Computed values

## HCHO adsorbed on Si-terminated CoSi2(111)
RPBE//rev-vdW-DF2 results
remark: the same calculation in rev-vdW-DF2 missed its lab check
E_ads (negative if bound): -0.52 eV
formation energy relative to CH4(g), H2O(g) and H2(g): 1.85 eV